r2SCAN meta-GGA gives an O atom (bonded to 1 In, 1 Ga and 1 Zn; 3.59 Å from the defect) at interstitial H (charge -1; as H on metal; nearest metals In at 1.9 Å, In at 2.1 Å, In at 2.8 Å, In at 2.8 Å and Zn at 2.9 Å) in amorphous InGaZnO$_4$ with a low mass density of 4.75 g cm⁻³ (remark: such values missed their lab check; a learned potential made the glass; the structure isn't a minimum in HSE06; usually not the lowest form at this charge) a ¹⁷O QCC (C_Q) of 3.92 MHz and a quadrupolar asymmetry parameter η$_Q$ of 0.10.